Q: What does r2SCAN+D4 give for a (001) slab of TmOI (space group P4/nmm) (remark: 4f levels left out)?
A: The ionization energy is 6.44 eV.

Q: What does r2SCAN meta-GGA give for TiFeAs (space group Pnma)?
A: The volume is 14.1 Å³ per atom.

Q: What does r2SCAN meta-GGA give for Zr5Ge3 (space group P63/mcm)?
A: The resistivity at 300 K of a square wire 8 nm wide in r2SCAN, with any correction for spin-orbit coupling is 34.7 μΩ cm, the Drude lifetime of the electrons at 300 K is 14.9 fs, the phonon-limited resistivity at 77 K by Ziman's formula in r2SCAN, with any correction for spin-orbit coupling is 6.24 μΩ cm, the plasma energy in r2SCAN is 2.79 eV, the rise of the phonon-limited resistivity with temperature at 300 K in r2SCAN, with any correction for spin-orbit coupling is 0.365 % per K and the ratio of the highest to the lowest resistivity by direction in r2SCAN, with any correction for spin-orbit coupling is 2.28.

Q: What does r2SCAN+rVV10 give for NaHf3S6 (space group C2/m) (wavelength: 633, thickness: 10)?
A: The redness a* is 1, the yellowness b* is -18, the chroma C* is 18, the share of sunlight that a flat surface absorbs is 71 %, the transmittance of daylight through a film 10 nm thick is 86 % and the width of the hyperbolic range of photon energy is 0.78 eV.

Task: estimate the r2SCAN meta-GGA result for LiZn3Ga (space group Cmcm).
Answer: volume 15.1 Å³ per atom

Q: What does r2SCAN+rVV10 give for La4SnBi2 (space group I-42d)?
A: The volume is 34.0 Å³ per atom.

Q: What does HSE06 hybrid DFT give for Ag2ZrTe3 (space group C2/m)?
A: The lattice thermal conductivity along a at 300 K by the Boltzmann equation in HSE06 is 0.82 W/(m K), the lattice thermal conductivity along b at 300 K by the Boltzmann equation in HSE06 is 1.05 W/(m K), the lattice thermal conductivity along c at 300 K by the Boltzmann equation in HSE06 is 0.69 W/(m K), the free path beyond which half of the heat is carried at 300 K by the Boltzmann equation in HSE06 is 35.7 nm, the mean lattice thermal conductivity with one isotope of each element at 300 K by the Boltzmann equation in HSE06 is 0.86 W/(m K) and the share of the heat-carrying phonons' scattering that is by four-phonon collisions at 300 K by the Boltzmann equation in HSE06 is 15.5 %.

Task: estimate the HSE06 hybrid DFT result for InSbTe3 (space group R3m).
Answer: computed band gap 0.74 eV

Q: What does r2SCAN meta-GGA give for ordered ZnTe0.2Se0.8 (space group I-4)?
A: The magnetic moment is 0.00 μB per atom.

Task: estimate the r2SCAN meta-GGA result for Ag2In2SeS3 (space group C2).
Answer: magnetic moment 0.00 μB per atom

Task: estimate the phonons at Γ and the response to a field (r2SCAN+rVV10) result for MgCdZn2Te4 (space group I-42m).
Answer: static permittivity, as AMSET was given it 9.6 and polar phonon's effective energy 25 meV

Q: What does r2SCAN meta-GGA give for a (01-13) slab of Ba5Ta4O15 (space group P-3m1)?
A: The surface energy is 0.92 J/m².

Q: What does r2SCAN meta-GGA give for Ag2HgGeTe4 (space group I-4)?
A: The electron-phonon coupling λ with 0.1 holes per atom in r2SCAN is 0.40, the logarithmic mean energy of the phonons that couple with 0.1 holes per atom in r2SCAN is 5.6 meV, the superconducting temperature by anisotropic theory with 0.1 holes per atom in r2SCAN is 0.2 K and the superconducting temperature with 0.1 holes per atom in r2SCAN is 0.2 K.

Q: What does r2SCAN+rVV10 give for tetragonal ZrO2?
A: The shear modulus is 79 GPa and the Young's modulus is 208 GPa.
In the lab, it shows a Young's modulus of 205 GPa (298 K, partially stabilised with 3 mol% Y2O3). In the lab, ZrO2 (monoclinic, P21/c) shows a shear modulus of 96.3 GPa (polycrystal, 298 K).

Task: estimate the r2SCAN meta-GGA result for a (10-10) slab of HfMoC2 (space group P63/mmc).
Answer: work function 3.65 eV

Q: What does r2SCAN+U give for CaCuMg30O32 (space group P4/mmm)?
A: The highest vibration at Γ, without the longitudinal shift is 649 cm⁻¹, the share of the strongest infrared line in the strength of all is 47 %, the strength of the strongest infrared line is 17955 km/mol per formula unit, the strength per volume of all the infrared lines is 63.60 km/mol per Å³ and the frequency of the strongest infrared line is 379 cm⁻¹.